Computed values

Calculations on the gas-phase ligand exchange InCp + Al(CH3)3 → In(CH3) + Al(CH3)2Cp with transition-state theory with Eckart tunneling on PBE0-D3(BJ)//ωB97X-D3(BJ) (remark: not checked against measurements; a lower saddle may exist) yield a log10 of the rate constant in cm³ molecule⁻¹ s⁻¹ (100 °C, high-pressure limit) of -26.5, a log10 of the rate constant in cm³ molecule⁻¹ s⁻¹ (200 °C, high-pressure limit) of -23.9, a log10 of the rate constant in cm³ molecule⁻¹ s⁻¹ (300 °C, high-pressure limit) of -22.2 and a log10 of the rate constant in cm³ molecule⁻¹ s⁻¹ (400 °C, high-pressure limit) of -20.9. Calculations on the gas-phase oxidative addition Ir(CH2CHCH2)(CO)2 + HCl → IrH(CH2CHCH2)Cl(CO)2 with transition-state theory with Eckart tunneling on PW6B95-D3(BJ)//ωB97X-D3(BJ) (remark: the same calculation in ωB97M-V missed its lab check on rates; may be far slower at low pressure) yield a log10 of the rate constant in cm³ molecule⁻¹ s⁻¹ (100 °C, high-pressure limit) of -19.6, a log10 of the rate constant in cm³ molecule⁻¹ s⁻¹ (200 °C, high-pressure limit) of -18.3, a log10 of the rate constant in cm³ molecule⁻¹ s⁻¹ (300 °C, high-pressure limit) of -17.3 and a log10 of the rate constant in cm³ molecule⁻¹ s⁻¹ (400 °C, high-pressure limit) of -16.7. Calculations on gas-phase ligand exchange between NbF$_{5}$ and Si$_{2}$H$_{6}$ to form NbHF$_{4}$ and SiH$_{3}$SiH$_{2}$F with transition-state theory with Eckart tunneling on ωB97M-V//ωB97X-D3(BJ) (remark: not checked against measurements) yield a log10 of the rate constant in cm³ molecule⁻¹ s⁻¹ (100 °C, high-pressure limit) of -24.4, a log10 of the rate constant in cm³ molecule⁻¹ s⁻¹ (200 °C, high-pressure limit) of -22.2, a log10 of the rate constant in cm³ molecule⁻¹ s⁻¹ (300 °C, high-pressure limit) of -20.7 and a log10 of the rate constant in cm³ molecule⁻¹ s⁻¹ (400 °C, high-pressure limit) of -19.7. With transition-state theory with Eckart tunneling on PW6B95-D3(BJ)//ωB97X-D3(BJ), we obtain for the gas-phase reaction SiCl(CH3)3 + Si(OOH)(OSiH3)3 → Si(CH3)3(OOSi(OSiH3)3) + HCl (second reactant: a molecular model of a hydroperoxide; surface modeled: silica) (remark: not checked against measurements) a log10 of the rate constant in cm³ molecule⁻¹ s⁻¹ (100 °C, high-pressure limit) of -30.5, a log10 of the rate constant in cm³ molecule⁻¹ s⁻¹ (200 °C, high-pressure limit) of -27.6, a log10 of the rate constant in cm³ molecule⁻¹ s⁻¹ (300 °C, high-pressure limit) of -25.6 and a log10 of the rate constant in cm³ molecule⁻¹ s⁻¹ (400 °C, high-pressure limit) of -24.3. With transition-state theory with Eckart tunneling on PBE0-D3(BJ)//ωB97X-D3(BJ), we obtain for the gas-phase addition MoOF4 + HCl → Mo(OH)ClF4 (remark: not checked against measurements; may be far slower at low pressure) a log10 of the rate constant in cm³ molecule⁻¹ s⁻¹ (100 °C, high-pressure limit) of -26.8, a log10 of the rate constant in cm³ molecule⁻¹ s⁻¹ (200 °C, high-pressure limit) of -23.9, a log10 of the rate constant in cm³ molecule⁻¹ s⁻¹ (300 °C, high-pressure limit) of -22.0 and a log10 of the rate constant in cm³ molecule⁻¹ s⁻¹ (400 °C, high-pressure limit) of -20.7. With transition-state theory with Eckart tunneling on ωB97M-V//ωB97X-D3(BJ), we obtain for the gas-phase reaction MoO2Br2 + SiH3OH → MoO2(OSiH3)Br + HBr (second reactant: a molecular model of a lone silanol, in its smallest model; surface modeled: silica) (remark: not checked against measurements) a log10 of the rate constant in cm³ molecule⁻¹ s⁻¹ (100 °C, high-pressure limit) of -20.0, a log10 of the rate constant in cm³ molecule⁻¹ s⁻¹ (200 °C, high-pressure limit) of -18.9, a log10 of the rate constant in cm³ molecule⁻¹ s⁻¹ (300 °C, high-pressure limit) of -18.2 and a log10 of the rate constant in cm³ molecule⁻¹ s⁻¹ (400 °C, high-pressure limit) of -17.6. Calculations on gas-phase ligand exchange between WCl$_{6}$ and Zn(C$_{2}$H$_{5}$)$_{2}$ to form W(C$_{2}$H$_{5}$)Cl$_{5}$ and Zn(C$_{2}$H$_{5}$)Cl with transition-state theory with Eckart tunneling on ωB97M-V//ωB97X-D3(BJ) (ωB97X-V for some structures) (remark: not checked against measurements) yield a log10 of the rate constant in cm³ molecule⁻¹ s⁻¹ (100 °C, high-pressure limit) of -23.9, a log10 of the rate constant in cm³ molecule⁻¹ s⁻¹ (200 °C, high-pressure limit) of -22.0, a log10 of the rate constant in cm³ molecule⁻¹ s⁻¹ (300 °C, high-pressure limit) of -20.7 and a log10 of the rate constant in cm³ molecule⁻¹ s⁻¹ (400 °C, high-pressure limit) of -19.8. With transition-state theory with Eckart tunneling on ωB97M-V//ωB97X-D3(BJ), we obtain for the gas-phase protolysis Ni(CH2CHCH2)Cp + HI → Ni(CH2CHCH2)I + CpH (remark: this method missed its lab check on rates) a log10 of the rate constant in cm³ molecule⁻¹ s⁻¹ (100 °C, high-pressure limit) of -20.7, a log10 of the rate constant in cm³ molecule⁻¹ s⁻¹ (200 °C, high-pressure limit) of -19.2, a log10 of the rate constant in cm³ molecule⁻¹ s⁻¹ (300 °C, high-pressure limit) of -18.2 and a log10 of the rate constant in cm³ molecule⁻¹ s⁻¹ (400 °C, high-pressure limit) of -17.5. With transition-state theory with Eckart tunneling on PBE0-D3(BJ)//ωB97X-D3(BJ), we obtain for gas-phase ligand exchange between SiBr$_{4}$ and SiH$_{3}$N(CH$_{3}$)$_{2}$ to form SiBr$_{3}$N(CH$_{3}$)$_{2}$ and SiH$_{3}$Br (remark: not checked against measurements; part of the path wasn't followed, so the barrier may be higher) a log10 of the rate constant in cm³ molecule⁻¹ s⁻¹ (100 °C, high-pressure limit) of -25.9, a log10 of the rate constant in cm³ molecule⁻¹ s⁻¹ (200 °C, high-pressure limit) of -23.8, a log10 of the rate constant in cm³ molecule⁻¹ s⁻¹ (300 °C, high-pressure limit) of -22.4 and a log10 of the rate constant in cm³ molecule⁻¹ s⁻¹ (400 °C, high-pressure limit) of -21.4. Calculations on gas-phase ligand exchange between SiH(CH$_{3}$)$_{3}$ and Si$_{2}$H$_{6}$ to form SiH$_{2}$(CH$_{3}$)$_{2}$ and CH$_{3}$SiH$_{2}$SiH$_{3}$ with transition-state theory with Eckart tunneling on CCSD(T)//ωB97X-D3(BJ) (remark: not checked against measurements) yield a log10 of the rate constant in cm³ molecule⁻¹ s⁻¹ (100 °C, high-pressure limit) of -57.1, a log10 of the rate constant in cm³ molecule⁻¹ s⁻¹ (200 °C, high-pressure limit) of -48.2, a log10 of the rate constant in cm³ molecule⁻¹ s⁻¹ (300 °C, high-pressure limit) of -42.4 and a log10 of the rate constant in cm³ molecule⁻¹ s⁻¹ (400 °C, high-pressure limit) of -38.2. Calculations on the gas-phase reaction Si(CH3)3(OCH3) + cyclo[NHSiH2NHSiH2] → Si(CH3)3(cyclo[NSiH2NHSiH2]) + CH3OH (second reactant: a molecular model of a silazane ring of two Si; surface modeled: silicon nitride) with transition-state theory with Eckart tunneling on r²SCAN-D4//ωB97X-D3(BJ) (remark: not checked against measurements; a structure keeps a stray imaginary mode) yield a log10 of the rate constant in cm³ molecule⁻¹ s⁻¹ (100 °C, high-pressure limit) of -35.6, a log10 of the rate constant in cm³ molecule⁻¹ s⁻¹ (200 °C, high-pressure limit) of -31.4, a log10 of the rate constant in cm³ molecule⁻¹ s⁻¹ (300 °C, high-pressure limit) of -28.6 and a log10 of the rate constant in cm³ molecule⁻¹ s⁻¹ (400 °C, high-pressure limit) of -26.7. Calculations on gas-phase ligand exchange between GeCl$_{4}$ and AlH$_{3}$ to form GeHCl$_{3}$ and AlH$_{2}$Cl with transition-state theory with Eckart tunneling on PW6B95-D3(BJ)//ωB97X-D3(BJ) (remark: not checked against measurements; part of the path wasn't followed, so the barrier may be higher; overstated, as the saddle lies below the reactants) yield a log10 of the rate constant in cm³ molecule⁻¹ s⁻¹ (100 °C, high-pressure limit) of -11.5, a log10 of the rate constant in cm³ molecule⁻¹ s⁻¹ (200 °C, high-pressure limit) of -11.9, a log10 of the rate constant in cm³ molecule⁻¹ s⁻¹ (300 °C, high-pressure limit) of -12.0 and a log10 of the rate constant in cm³ molecule⁻¹ s⁻¹ (400 °C, high-pressure limit) of -12.2. Calculations on the gas-phase oxidative addition Rh(C2H4)Cp + NH3 → RhH(C2H4)(NH2)Cp with transition-state theory with Eckart tunneling on PBE0-D3(BJ)//ωB97X-D3(BJ) (remark: the same calculation in ωB97M-V missed its lab check on rates; may be far slower at low pressure) yield a log10 of the rate constant in cm³ molecule⁻¹ s⁻¹ (100 °C, high-pressure limit) of -17.4, a log10 of the rate constant in cm³ molecule⁻¹ s⁻¹ (200 °C, high-pressure limit) of -16.6, a log10 of the rate constant in cm³ molecule⁻¹ s⁻¹ (300 °C, high-pressure limit) of -16.1 and a log10 of the rate constant in cm³ molecule⁻¹ s⁻¹ (400 °C, high-pressure limit) of -15.6. With transition-state theory with Eckart tunneling on PW6B95-D3(BJ)//ωB97X-D3(BJ), we obtain for the insertion RhH(CO)$_{4}$(g) + SiH$_{2}$(g) → Rh(SiH$_{3}$)(CO)$_{4}$(g) (remark: the same calculation in ωB97M-V missed its lab check on rates; a lower saddle may exist; overstated, as the saddle lies below the reactants; may be far slower at low pressure) a log10 of the rate constant in cm³ molecule⁻¹ s⁻¹ (100 °C, high-pressure limit) of -9.4, a log10 of the rate constant in cm³ molecule⁻¹ s⁻¹ (200 °C, high-pressure limit) of -9.3, a log10 of the rate constant in cm³ molecule⁻¹ s⁻¹ (300 °C, high-pressure limit) of -9.4 and a log10 of the rate constant in cm³ molecule⁻¹ s⁻¹ (400 °C, high-pressure limit) of -9.6. With transition-state theory with Eckart tunneling on ωB97M-V//ωB97X-D3(BJ), we obtain for the insertion SiH$_{2}$Cl$_{2}$(g) + SiH$_{2}$(g) → SiH$_{2}$ClSiH$_{2}$Cl(g) (remark: this method missed its lab check on rates; overstated, as the saddle lies below the reactants; may be far slower at low pressure) a log10 of the rate constant in cm³ molecule⁻¹ s⁻¹ (100 °C, high-pressure limit) of -10.3, a log10 of the rate constant in cm³ molecule⁻¹ s⁻¹ (200 °C, high-pressure limit) of -11.0, a log10 of the rate constant in cm³ molecule⁻¹ s⁻¹ (300 °C, high-pressure limit) of -11.4 and a log10 of the rate constant in cm³ molecule⁻¹ s⁻¹ (400 °C, high-pressure limit) of -11.7. With transition-state theory with Eckart tunneling on PW6B95-D3(BJ)//ωB97X-D3(BJ), we obtain for the gas-phase reaction MoOF4 + C6H5OH → MoO(OC6H5)F3 + HF (second reactant: a molecular model of a phenolic hydroxyl; surface modeled: an oxidised carbon mask, or a resist) (remark: not checked against measurements) a log10 of the rate constant in cm³ molecule⁻¹ s⁻¹ (100 °C, high-pressure limit) of -18.3, a log10 of the rate constant in cm³ molecule⁻¹ s⁻¹ (200 °C, high-pressure limit) of -17.7, a log10 of the rate constant in cm³ molecule⁻¹ s⁻¹ (300 °C, high-pressure limit) of -17.2 and a log10 of the rate constant in cm³ molecule⁻¹ s⁻¹ (400 °C, high-pressure limit) of -16.9.